Calculated properties

the Bethe-Salpeter equation (on r2SCAN's bands, from HSE06's gap) predicts that Zr2SnO6 (P-31m) (gap: HSE06) has a first bright exciton energy (based on the HSE06 gap) of 4.40 eV.

the Bethe-Salpeter equation (on r2SCAN's bands, from HSE06's gap) gives BaSrZnWO6 (F-43m) (gap: HSE06) a first bright exciton energy (based on the HSE06 gap) of 3.84 eV.

the Bethe-Salpeter equation (on r2SCAN's bands, from HSE06's gap) predicts that thorianite (ThO2) (gap: HSE06) has a first bright exciton energy (based on the HSE06 gap) of 5.77 eV.